WMoS2Se2 (space group P3m1), -0.5% biaxial strain in the (0001) plane by LDA → electron effective mass 0.48 m_e
Cu2InAlO4 (space group P-3m1) by rev-vdW-DF2+U → electron effective mass 0.47 m_e